DFT results

According to GGA-PBEsol, TaWO₄ (space group I4̄m2) has a bulk modulus of 225 GPa.
At the GGA-PBEsol level, Fe₂MnAlO₆ (space group P4/mmm) (P = 8 GPa) shows a net magnetic moment of 1.14 μB per atom.